| compound | symmetry | method | remark | Y4Ir2Pd–Y4Co2Pd mixing energy (R-3m endmembers as reference) [meV/atom] |
|---|---|---|---|---|
| Y8Co3IrPd2 | Pm | vdW-DF-C09 | doubtful: it includes the strain energy of another functional's geometry | 2.472 |